First-principles data

Q: What does PBEsol give for Rb on the K site in GaKH (space group C2/m) (substitution level 1/24)?
A: The substitution energy is 0.10 eV.

Task: estimate the r2SCAN result for the (110) facet of GaGe2Bi (space group I-42d, #122) (10.6-Å-thick slab).
Answer: work function 4.33 eV